Simulation summary

wurtzite SiC, initialized in the wurtzite phase / r2SCAN meta-GGA (remark: doubtful: it includes the strain energy of another functional's geometry) / ΔE relative to P3m1 3.15 meV per atom
L11 PtCu in R-3m / MEAM (force field) / ΔE relative to P3m1 -54.70 meV per atom
rhombohedral Co1 O2 Zn1 in R-3m, starting from the R-3m structure / PW91 (remark: not the ground state; doubtful: it includes the strain energy of another functional's geometry) / ΔE relative to P3m1 114.7 meV per atom
wurtzite SiGe / WC (remark: doubtful: it includes the strain energy of another functional's geometry) / ΔE relative to P3m1 11.53 meV per atom